Compound	Space group	Functional	Shear elastic modulus [GPa]	Young's modulus (Y) [GPa]
RbBePO<sub>4</sub>	Pna2<sub>1</sub>	r2SCAN	38	95
Hf<sub>5</sub>Sn<sub>2</sub>	Cmcm	r2SCAN	44	116
Nb<sub>2</sub>Mn<sub>3</sub>Ir	P6<sub>3</sub>/mmc	r2SCAN	104	259
HfIr2Zn	Fm-3m	r2SCAN	99	260